First-principles data

(010) scandium(III) telluride surface [P2$_{1}$/m], 6.1 Å film by WC (remark: doubtful: it includes the strain energy of another functional's geometry) -> surface energy 0.7 J/m²
SrCaSO [I41md] by HSE06 hybrid DFT -> volume 21 Å³ per atom
zinc thiogallate [P$\bar{4}$2m], substitutional silver impurity at the zinc site, 1 in 4 by r2SCAN meta-GGA -> net spin moment of the cell 1 μB, largest spin moment on one atom 0.144 μB
magnesium hexafluorotitanate [R$\bar{3}$], substitutional gallium impurity at the titanium site, 1 in 4 by DD-r2SCANH -> net spin moment of the cell 1 μB, largest spin moment on one atom 0.170 μB
SrIrIn$_{2}$, film with its surfaces parallel to the (001) planes, about 8 Å thick, with Al for the outermost In by HSE06 hybrid DFT -> calculated band gap 0.0 eV
NbVS5 [P21/m], Ta substituting for V, 1 in 4 by r2SCAN+D3(BJ) -> density of states within about 0.4 eV of the Fermi level 0.184 states/eV per atom, spin polarisation near the Fermi level 43.31 %, net spin moment of the cell 5.869 μB, largest spin moment on one atom 1.693 μB
Ir$_{2}$Rh$_{7}$ [P$\bar{3}$1m], substitutional platinum impurity at the iridium site, 1 in 6 by r2SCAN meta-GGA -> density of states within about 0.4 eV of the Fermi level 1.258 states/eV per atom
(111) L12 Pt$_{3}$In surface, 6.9 Å film by HSE06 hybrid DFT -> calculated band gap 0.0 eV [expt.: bulk Pt3In (Cu3Au type, Pm-3m): band gap = 0 eV (a metal, no gap)]